Calculated properties

- cubic boron antimonide(110) surface, 3.7-Å-thick slab: HSEsol valence band maximum below the vacuum level 5.44 eV